At the r²SCAN-D4//ωB97X-D3(BJ) level, the gas-phase dissociative electron attachment e⁻ + Hf(NiPr2)(OMe)3 → Hf(OMe)3 + NiPr2⁻ (remark: not checked against measurements) shows a thermochemical threshold energy at 0 K of 3.04 eV.
According to PBE0-D3(BJ) on r²SCAN+rVV10 geometries, one triplet O2 molecule in amorphous HfO2 (at one cell's lowest site, centred 1.62 Å from the nearest atom of the undisturbed glass, closest contact O to Hf 2.27 Å) (remark: not checked against measurements; a learned potential made the glass; bonds of the glass change; the search can miss sites where the gas takes an electron or reacts) has a solution energy (from the free gas, negative if bound) of 1.95 eV.